Simulation summary

Within DFT (r2SCAN), S substituted for Cu at the metastable coincidence heterointerface between Al-terminated (001)-oriented θ-CuAl<sub>2</sub> and N-terminated (0001)-oriented WC-prototype TaN (Cu replaced by a solute atom 2.2 Å from the interface, coverage one solute per 1.08 nm², 3 and 15 surface cells matched, relative rotation 15°, TaN strained 0.1% and -3.7%) (remark: not checked against measurements; an idealized interface, with no sites tried inside the TaN; the clean interface may be only metastable; a lower structure may exist) is found to have a segregation energy from its most stable form, off the lattice sites beside an empty Cu site, in bulk CuAl2 (negative if bound) of -1.70 eV.